Calculated properties

| formula | symmetry | system | functional | mean distance to the closest neighbouring atom [angstrom] | height difference between the highest and lowest nuclei in the film [angstrom] | shortest interatomic contact [angstrom] |
|---|---|---|---|---|---|---|
| CoFe | P2_1/m | (010) facet, t_film = 12.0 Å | PBE | 2.407 | 10.03 | 2.373 |
| CuGaSSe | P3m1 | (11-20) surface, 3.9 Å film | PBE | 2.301 | 2.802 | 2.284 |